DFT results

Task: estimate the DFT (r2SCAN) result for one additional C atom incorporated in an amorphous Ti$_{35}$Al$_{15}$N$_{50}$ matrix (mean over cells) (remark: not checked against measurements; the glass itself settled at a saddle, which makes this unsure; a most stable site has a host atom moved to another place, and a lower one may have been missed; a site's energy may be too low, if the glass itself settled; an unconverged hop may be higher; the glass itself settled at a site, which makes this unsure; a learned potential made the glass).
Answer: zero-point vibrational correction to E$_{a}$ for diffusion -0.02 eV